Simulation summary

When Fe17Er2C3 (R-3m, no. 166) is calculated with r²SCAN, the nearest neighbours (Fe–C) is 1.88 Å, the nearest neighbours (Fe–Fe) is 2.42 Å and the nearest neighbours (Er–C) is 2.50 Å. We ran r²SCAN on Zn11RhSc (C2/m, no. 12) and found that its nearest neighbours (Zn–Zn) is 2.52 Å, its nearest neighbours (Rh–Zn) is 2.53 Å and its nearest neighbours (Sc–Zn) is 3.04 Å.